Computed values

- Ca₂K₂PAs in P4mm, No. 99: MS2 calculated Eg (direct) 2.096 eV